DFT results

| crystal | symmetry | system | theory | remark | result |
|---|---|---|---|---|---|
| α-cristobalite SiO$_2$(101) with 4.9 single Si-OH groups per nm² | - | reaction O-GaMe2* + O3 → O-GaMe(CH2-OOOH)* (oxidant's insertion; following O-H* + GaMe3 → O-GaMe2* + CH4; the grafted Ga is bonded to one O and one OH of the surface), 1.63 nm² cell | r²SCAN+rVV10 | an electron probably moves on adsorption; the surface has already gained unpaired spins | zero-point correction to the activation barrier (from the adsorbed state) -0.16 eV; zero-point correction to the adsorption energy before reaction 0.03 eV |
| HCN/TiSi(210) (Si termination, lattice parameters b < c < a) | - | - | detailed balance with unit sticking on RPBE//rev-vdW-DF2 | the same calculation in rev-vdW-DF2 missed its lab check on binding energies | log10 of the desorption rate constant in s⁻¹ (200 °C) 7.5; log10 of the desorption rate constant in s⁻¹ (300 °C) 9.2; log10 of the desorption rate constant in s⁻¹ (400 °C) 10.4 |
| gas-phase reaction CrO2Et2 → CrO2HEt + C2H4 | - | - | transition-state theory on PBE0-D3(BJ)//ωB97M-V | not checked against measurements | log10 of the high-pressure rate constant in s⁻¹ (200 °C) -3.3; log10 of the high-pressure rate constant in s⁻¹ (300 °C) -0.4; log10 of the high-pressure rate constant in s⁻¹ (400 °C) 1.7 |
| Si(100)-(2×1), with one H on each dimer atom | - | MoCl5 adsorbed, 1.18 nm² cell, gas at 10 Pa | transition-state theory on r²SCAN+rVV10 | not checked against measurements | log10 of the equilibrium fractional coverage by the intact molecule, ignoring reactions (250 °C) -6.2 |
| InGaZnO$_4$ in a low-density amorphous state at 5.53 g/cm³ | - | In atom (neighbours O at 2.06, 2.08, 2.08 and 2.09 Å; nearest metal In at 3.16 Å; 2.26 Å from the defect) at an O vacancy (charge +2; the missing O was bonded to 1 In, 1 Ga and 1 Zn; nearest metals Ga at 2.0 Å, Zn at 2.1 Å, In at 2.3 Å, Ga at 2.6 Å and Ga at 3.3 Å) | LAK ΔSCF on r²SCAN geometries | not checked against measurements; a learned potential made the glass; includes a lasting rearrangement of the glass; without the cell's charged background, about 0.2 eV higher per unit of positive charge | core-level In 3d binding-energy shift (relative to its element's mean in the defect-free film) 0.74 eV |
| tetragonal Hf$_{0.5}$Zr$_{0.5}$O$_2$:Ce (P42/nmc, Ce at 18.8% of cations) | - | stress-free, one quasi-random Hf13Zr13Ce6O64 cell | DFT-PBEsol | the same calculation in r2SCAN+rVV10 missed its lab check; the tetragonal cell is distorted, and is tetragonal only on average | energy relative to the polar Pca21 phase 2.8 meV per formula unit |
| β-silicon nitride | - | C on the N site, on the N site with 3 Si neighbours at a mean 1.74 Å, net spin 1 μB at charge 0 and 0 μB at charge -1, in a metastable form at charge 0 | DFT (r2SCAN) | such values missed their lab check | relaxation energy (charge 0, from the geometry of charge -1) 0.72 eV; Huang Rhys factor (charge 0, from the geometry of charge -1) 8.6; effective phonon energy (charge 0, along the 0/-1 configuration coordinate) 73 meV; relaxation energy (charge -1, from the geometry of charge 0) 0.77 eV; Huang Rhys factor (charge -1, from the geometry of charge 0) 8.8; effective phonon energy (charge -1, along the 0/-1 configuration coordinate) 79 meV |
| aqueous cleavage of the Si-N bond of Si(NH2)2(OH)-NHSiH3 (a cluster model of silicon nitride) by water (helped by acetic acid) | - | 3 further explicit waters, etchant at 1 mol/L, associative path | ωB97M-V/SMD//B3LYP-D4 | this method missed its lab check | electronic energy of the sixth intermediate relative to the separated reactants (adduct) -132.3 kJ/mol; electronic energy of the seventh transition state relative to the separated reactants (Si-N breaks) -110.1 kJ/mol; electronic energy of the product complex relative to the separated reactants -162.0 kJ/mol |
| clean (0001) surface of ruthenium | - | C atom (in C8H8O2Ru; bonded to 2 H and 2 C; one of 2 alike) of reacted tricarbonyl(1,3-cyclohexadiene)ruthenium (split into C8H8O2Ru (on Ru) and CO (on Ru)), coverage 0.99 per nm² | PBEsol ΔSCF on r²SCAN+rVV10 geometries | its lab check passed, but had no case like this; other products may be lower; a charge-transfer final state, so the main line may lie higher | core-level C 1s binding energy (from the Fermi level, calibrated to one measured line) 284.56 eV |
| Mo((CH3)3CN)2(N(CH3)2)2 adsorbed on Mo(110) precovered with 3.4 C2H5 per nm² | - | 1.75 nm² cell | rev-vdW-DF2 | the layer rearranges into a higher form than its reference, and a lower one may exist | net Bader charge on the adsorbate -1.64 e; work function change on adsorption -0.26 eV; highest harmonic wavenumber of the adsorbate 3139 cm-1 |
| L12 Ir$_3$Ti | - | - | RPBE + Boltzmann transport with electron-phonon scattering | the same calculation in r2SCAN missed its lab check on Hall coefficients for a constant mean free path | ordinary weak-field Hall coefficient at 295 K (negative if electron-like) 3.25 ×10⁻¹⁰ m³/C; phonon-limited Hall mobility at 295 K 24 cm²/(V s) |
| gas-phase reaction LaCp3(NMe3) → LaCp3 + NMe3 | - | - | a collision-limit estimate on r²SCAN-D4//PBE0-D3(BJ) | not checked against measurements; at the collision or kT/h limit | log10 of an upper bound on the high-pressure rate constant in s⁻¹ (400 °C) 13.1 |
| amorphous HfO2 with 6.7 OH per nm² | - | MoCl5 adsorbed on a full inhibitor layer of butanethiol (bound by BuSH + OH* → C4H9S* + H2O; 3.3 per nm²), 1.19 nm² cell | transition-state theory on optB88-vdW//r²SCAN+rVV10 | not checked against measurements; one patch of a glass that a learned potential made; with estimated vibrations | Arrhenius activation energy of molecular desorption (400 °C) 1.60 eV; log10 of the rate constant of molecular desorption in s⁻¹ (250 °C) 3.6; log10 of the rate constant of molecular desorption in s⁻¹ (400 °C) 7.1; log10 of the rate constant of molecular desorption in s⁻¹ (550 °C) 9.2 |
| single oxygen atom on a perfect, unsupported monolayer of hexagonal BN | - | - | HSE06-D3(BJ) on r²SCAN+rVV10 geometries | r2SCAN+rVV10 missed the one such barrier measured; bonds of the sheet break open; the atom probably desorbs more easily than it passes; partly strain, at r2SCAN+rVV10's lattice constant | barrier to pass through the sheet from where it lands 3.72 eV |
| TiSi$_2$ (titanium disilicide) | Fddd, No. 70 | vacancy-assisted Pd migration, on Si's site, paired with a vacancy of Si, axes a < b < c | PBEsol on r²SCAN geometries | not checked against measurements; an upper bound; activation energies built on it missed their lab check | migration barrier (within the (001) plane) 1.15 eV; upper bound on the migration barrier (in all three dimensions) 1.21 eV; top of the highest hop in which the guest moves (above the lowest guest-vacancy pair) 1.00 eV |
| Au (gold) | Fm$\bar{3}$m, No. 225 | in shear on (001) along [110], other stresses relaxed | DFT (r2SCAN) | past the first instability in r2SCAN | shortest Au-Au distance (among the unstrained crystal's neighbours, at the highest stress) 2.84 Å; longest Au-Au distance (among the unstrained crystal's neighbours, at the highest stress) 3.12 Å |
| SnZn$_5$La$_2$ | Cmcm, No. 63 | r2SCAN structure, axes a < c < b | DFT (r2SCAN) | - | ballistic conductance per area (across the (001) plane) 0.258 ×10¹⁵ S/m²; ballistic conductance per area (across the (100) plane) 0.355 ×10¹⁵ S/m²; ballistic conductance per area (across the (010) plane) 0.200 ×10¹⁵ S/m²; ballistic conductance per area (across the (110) plane) 0.348 ×10¹⁵ S/m²; ballistic conductance per area (across the (101) plane) 0.340 ×10¹⁵ S/m²; ballistic conductance per area (across the (011) plane) 0.249 ×10¹⁵ S/m² |
| an O vacancy in amorphous In-Ga-Zn oxide (In:Ga:Zn = 5:1:3) | - | 168-atom sample no. 5, Fermi level at the conduction band minimum, against ½O2 | DD-PBE0 | a learned potential made the glass; not checked against measurements | lowest formation energy plus long-range migration barrier (charge +2) 3.47 eV |
| corundum (aluminium oxide) | - | P on the Al site, in its lowest form at each charge | hybrid DFT (HSE06) | not checked against measurements | relaxation volume (charge 0) 7.3 Å³; slope of the formation energy with tensile biaxial strain in the (001) plane (charge 0) -73 meV/%; slope of the formation energy with tensile strain under uniaxial stress along [100] (charge 0) -26 meV/% |
| amorphous oxide of In and Zn in the atomic ratio 2:1 | - | In atom (with a share of the trapped electrons; neighbours O at 2.20, 2.21, 2.26 and 2.32 Å; nearest metal In at 3.08 Å; 5.86 Å from the defect) at interstitial H (charge -1; as a hydroxyl; nearest metals Zn at 2.6 Å, In at 2.7 Å, In at 2.8 Å, Zn at 2.9 Å and In at 3.1 Å) | HSE06 on r²SCAN geometries | such values missed their lab check, which had only other elements; a learned potential made the glass; it may ionize in a larger cell; metals trap two of the electrons, and in HSE06 such forms are almost never as stable as charge +1 | quadrupole coupling C_Q of ¹¹⁵In 329 MHz; field-gradient asymmetry η 0.61 |
| gaseous IrMeCl3⁺ | - | singlet, cation of: trichloro(methyl)iridium | B2GP-PLYP-D3(BJ)//ωB97X-D3(BJ) | - | electronic energy of the triplet relative to the singlet 0.43 eV |
| 4L-WSe$_2$ with the stacking sequence AbA-CaC-AbA-BaB | - | sites lettered from the bottom, anions in capitals | optB86b-vdW | not checked against measurements | mean electrostatic potential at layer 2's atoms minus layer 1's (from the bottom) 57.1 mV; mean electrostatic potential at layer 3's atoms minus layer 2's (from the bottom) -48.6 mV; mean electrostatic potential at layer 4's atoms minus layer 3's (from the bottom) -9.7 mV |
| rutile TiO2 | - | (110) film at +2% biaxial strain, space group Ima2, the ideal rutile cell's axes a ≤ b, single domain at 0 K and fixed strain | r²SCAN+rVV10 with PBEsol's Born charges and ε∞ | this method missed its lab check; functionals disagree on how polar it is; the cell is polar, so this may be a frozen ferroelectric's response; undoped rutile TiO2 comes out much too soft | mean static permittivity 550; static permittivity normal to the film 137; static permittivity along a 153; static permittivity along b 153; static permittivity along c 1360 |
| amorphous In-Ga-Zn oxide (In:Ga:Zn = 1:1:4) | - | H atom (neighbours Zn at 1.65 Å (which has 3 O), Zn at 1.76 Å (3 O); nearest O at 2.75 and 2.88 Å) at an O vacancy holding two H (charge 0; as two H on metals; the missing O was bonded to 4 Zn; nearest metals Zn at 1.9 Å, Zn at 2.0 Å, Zn at 2.1 Å, Zn at 2.1 Å and Zn at 3.7 Å) | LAK on r²SCAN geometries | such values missed their lab check, which had only other elements; a learned potential made the glass; includes a lasting rearrangement of the glass | quadrupole coupling C_Q of ²H 0.072 MHz; field-gradient asymmetry η 0.18 |
| polar orthorhombic (Pca21) Hf0.5Zr0.5O2 with Pb on 3.12% of the cation sites and compensating vacancies on 1.56% of the O sites | - | stress-free, one quasi-random Zr16Hf15PbO63 cell | DFT (LDA) | - | mean static permittivity (at fixed strain) 23.4; static permittivity along the long axis a (at fixed strain) 20.8; static permittivity along b (at fixed strain) 24.8; static permittivity along the polar axis c (at fixed strain) 24.5 |
| AlI$_4$_ads → AlI$_3$_ads + I_ads on aluminum-terminated theta-phase CuAl$_2$(001) | - | - | optB88-vdW//rev-vdW-DF2 | the same calculation in rev-vdW-DF2 missed its lab check; an adsorbate has partly split | activation barrier from the adsorbed reactant 0.10 eV |
| amorphous In-Ga-Zn oxide (In:Ga:Zn = 1:3:6) | - | O atom (bonded to 1 In, 1 Ga and 1 Zn; 3.29 Å from the defect) at an O vacancy (charge 0; the missing O was bonded to 1 In, 2 Ga and 1 Zn; nearest metals Ga at 1.7 Å, Ga at 1.7 Å, Zn at 1.8 Å, In at 2.7 Å and Ga at 3.2 Å) | HSE06 on r²SCAN geometries | such values missed their lab check; a learned potential made the glass | quadrupole coupling C_Q of ¹⁷O 6.10 MHz |
| indium- and fluorine-doped TiO$_2$ of the α-PbO$_2$ type (2 In in place of titanium and 2 F in place of oxygen in 8 formula units) | - | lowest arrangement found, stress-free, space group P-1 | r²SCAN+rVV10 | not checked against measurements; the α-PbO2-type cell's phonons weren't tested | mean bond length of Ti 1.924 Å; effective coordination number of Ti 5.2; mean bond length of In 2.145 Å; effective coordination number of In 5.8 |
| gaseous CoH2F⁺ | - | quartet, rearranged, cation of: fluorodihydridocobalt | ωB97X-D3(BJ) | - | Hirshfeld charge on the Co atom 0.95 e; Hirshfeld charge on each H atom 0.13 e; Hirshfeld charge on the F atom -0.20 e; Hirshfeld spin population on the Co atom 2.76; Hirshfeld spin population on each H atom 0.01; Hirshfeld spin population on the F atom 0.22 |
| gas-phase dissociative ionization e⁻ + TaF4(OSiMe3) → TaF4 + OSiMe3⁺ (rearranged) + 2 e⁻ | - | - | B2GP-PLYP-D3(BJ)//ωB97X-D3(BJ) | not checked against measurements | thermochemical threshold energy at 0 K 11.58 eV |
| gas-phase dissociative ionization e⁻ + ZnMe(OSiH3) → Zn(OSiH3) + CH3⁺ + 2 e⁻ | - | - | B2GP-PLYP-D3(BJ)//ωB97X-D3(BJ) | not checked against measurements | thermochemical threshold energy at 0 K 12.98 eV |
| Si3Ge (P-4m2) with In on 1.56% of the Ge sites (1.9×10²⁰ cm⁻³) | - | ordered alloy, periodic array of neutral dopants, at the undoped r2SCAN lattice, no spin-orbit coupling | TASK on r²SCAN geometries | the same calculation in HSE06 missed its lab check | theoretical change in the band gap (undoped host with as many holes in jellium) 0.004 eV; optical effective mass (undoped host with as many holes in jellium) 0.287 m_e; unscreened plasma energy (undoped host with as many holes in jellium) 0.952 eV |